| Crystal | Symmetry | System | Theory | Remark | Result |
|---|---|---|---|---|---|
| intact Si–O bond close to the SiO2/polar-face Al0.25Ga0.75N interface | - | 1.6 Å into the amorphous SiO2 from interface 1, the metal face, (0001), of Al0.25Ga0.75N against SiO2, total charge 0, reaction: Si-O + HF → Si-F + H-O | r²SCAN+rVV10 | one path at one site in one model; may include a change elsewhere in the stack; not checked against measurements | activation barrier in the forward direction 1.60 eV; ETS − EFS 2.72 eV; EFS − EIS -1.12 eV |
| α-cristobalite SiO2 (101) with silanol number αOH = 4.9 nm⁻² (single silanols) | - | O atom (in C2H6GaO3; bonded to O and Ga; accepting an H bond from O) of the adsorbed product of the step O-GaMe2* + O3 → O-GaMe(OOOMe)* (earlier: GaMe3 binds at O-H and loses Me as CH4), coverage 0.61 per nm² | PBEsol ΔSCF on r²SCAN+rVV10 geometries | its lab check passed, but had no case like this; the product may have lower forms | EB(O 1s) (adsorbate-free surface E_vac = 0, calibrated to one experimental line) 537.83 eV; O 1s core-level shift with respect to the substrate line -0.11 eV |
| OH/H-terminated Si(100)-(2×1) (one of each per dimer, all OH on the same side of the dimer row) | - | band of the Si-O stretch of O bonded to Mo and Si (mixed with the Mo-O stretch of O bonded to Mo and Si; one mode per cell) at the reacting site after the step O-H* + MoO2Cl2 → O-MoO2Cl* + HCl, 1.2 nm² cell | DFT (PBEsol) | not checked against measurements; the product may have lower forms | surface-normal component of the infrared intensity per cell 19 km/mol |
| the aqueous conversion of [Ru(C2H6NO)(C2H7NO)(H2O)2]²⁺ (octahedral, doublet, ligand bound by 1 alcohol O, 1 alcohol OH and 2 amine N, protonated at coordinated alcohol O) to [Ru(C2H6NO)(C2H7NO)(H2O)3]²⁺ (octahedral, doublet, ligand bound by 1 alcohol O and 2 amine N, protonated at alcohol O) | - | balanced by liquid water; ligand, in any protonation state: ethanolamine | r²SCAN-D4/SMD//B3LYP-D4 with no outer waters | not checked against measurements | standard Gibbs energy change (ΔG°, 25 °C) 22.8 kJ/mol |
| amorphous Si2N2O with 1.7 NH2, 3.4 OH and 3.4 NH per nm² | - | etch step (*NH)2(*O)Si(OH) + HF(g) + NH3(g) → (*NH)(*O)SiF(OH) + *NH2 + NH3(g) (HF breaking the Si-N back bond, with NH3 as the proton's relay), at the Si that starts bonded to O at 1.62, O at 1.66, N at 1.70 and N at 1.73 Å, whose 1.73 Å bond breaks, 1.18 nm² cell | HSE06-D3(BJ)//r²SCAN+rVV10 | r2SCAN+rVV10 missed its lab check on barriers; a higher saddle may lie on the way; a proton is already shared or passed in the adsorbed state; its edge-sharing tetrahedra may be unusually reactive; one patch of a glass that a learned potential made; one site of one small amorphous model; the surface is metastable, as it has a lower form | activation barrier relative to the adsorbed reactants 1.21 eV |
| magnesium monoxide (MgO) | - | Hf atom occupying a Mg lattice site (Hf_Mg), net spin 0 μB at charge +2 and 1 μB at charge +1 | HISS | the carrier changes its orbital on the way; from an extrapolated curve; such barriers missed their lab check, and real ones can be far lower | classical electron trapping barrier from configuration-coordinate potential energy curves, defect charge +2 before capture 0.01 eV |
| a-HfO2 carrying 6.7 OH nm⁻², 3.3 nm⁻² of which were then replaced by Cl | - | recoil ejection of HfCl2 from the surface, kick along the outward normal to the group HfCl2 as a whole with ligands that it shared with its neighbours, which has 5 Hf-O and 2 Cl-Hf bonds to the surface and whose Hf lies 3.39 Å below the highest atom, 1.19 nm² cell at 0 K | r²SCAN+rVV10 on r²SCAN geometries | not checked against measurements; a learned potential made the glass | energy to remove a neutral HfCl2 fragment to infinity without any relaxation 21.04 eV |
| CuZn | Pm-3m | in tension along [100], other stresses relaxed | RPBE | not checked against measurements; so low a stress is rough, and there may be a later peak | nominal tensile strain at the stress maximum 3.1 % |
| gaseous Co(CO)2(NO)(PMe3) | - | name: dicarbonyl(nitrosyl)(trimethylphosphine)cobalt | ωB97X-D3(BJ) | - | net atomic charge of cobalt in the Hirshfeld scheme -0.06 e; net Hirshfeld charge of each carbonyl (CO) ligand -0.03 e; Hirshfeld partial charge on the nitrosyl group -0.17 e; Hirshfeld q(PMe3) 0.29 e |
| the aqueous cleavage of the Si-N bond of Si(NH2)2(OH)-NHSiH3 (a cluster model of silicon nitride) by acid hydrolysis with H3O⁺ | - | 6 further explicit waters, etchant at 1 mol/L, associative path | r²SCAN-D4/SMD//B3LYP-D4 | this method missed its lab check; probably overstates the barrier, as another protonated group would leave first; ωB97M-V's Si-N barriers are far below those from measured etch rates | free energy of activation ΔG_act (25 °C, max. rise from reactants or any prior minimum) 59.0 kJ/mol; log10 of the per-bond transition state theory rate in s⁻¹ at 25 °C in 1 M etchant 2.5 |
| tetragonal strontium titanium trioxide | I4/mcm, #140 | Pt atom occupying a Ti lattice site (Pt_Ti), charge +1, spin 1/2, about C1 symmetry, nucleus: O with 1 Pt at 1.95 Å, 1 Ti at 2.01 Å and 2 Sr at 2.65 to 2.69 Å, 1.95 Å from the atom with the most spin | hybrid DFT (HSE06) | some of the distortion may be the host's own | p contribution to the site's PAW-sphere spin magnetisation 0.071 electrons |
| reaction AlH3(N(CH3)3)* → AlH3* + N(CH3)3* on Al/Sc-terminated Al3Sc(111) precovered with 5.2 I per nm² | - | 1.16 nm² cell | harmonic transition-state theory on RPBE//rev-vdW-DF2 | no saddle was found on the path; may be too fast, as any rise to the separated fragments isn't counted | log10 of the reactive sticking coefficient at 300 °C, neglecting site blocking by the layer -10.2 |
| amorphous Ga-Zn oxide (Ga:Zn = 5:1) | - | Ga atom (bonded to 4 O at 1.80 to 1.89 Å) (the 3rd highest in coupling of 3 such), defect-free, quenched sample 5 | LAK on r²SCAN geometries | such values missed their lab check; a learned potential made the glass | quadrupole interaction constant C_Q of the ⁷¹Ga nucleus -30.9 MHz |
| SiH2Cl2 on GaN(0001) with F:top-Ga = 3:4 | - | coverage 0.95 per nm², intact | r²SCAN+rVV10 | the slab has an unscreened polarization field; at best metastable, as a reacted form is lower in r2SCAN+rVV10; a bond of the surface opens | E_def,surf 2.75 eV; adsorbate strain energy (distortion/interaction analysis) 2.57 eV; adsorbate-surface interaction energy relative to the deformed fragments -6.73 eV; ΔEc,nl on adsorption (nonlocal dispersion term) -0.39 eV; ΔZPVE upon adsorption 0.05 eV; highest-frequency harmonic mode of the adsorbate 2356 cm^-1 |
| isolated Re atom adsorbed on the clean α-Al2O3(0001) surface | - | - | rev-vdW-DF2 | the same calculation in r2SCAN+rVV10 missed its lab check on barriers | minimum activation energy for surface diffusion by hopping 0.215 eV |
| gaseous GaMe2(StBu) | - | name: (tert-butanethiolato)dimethylgallium | G0W0@ωB97X-D3(BJ)//ωB97X-D3(BJ) | - | ionisation energy of occupied level 1, counted from the highest, degenerate levels grouped 8.8 eV |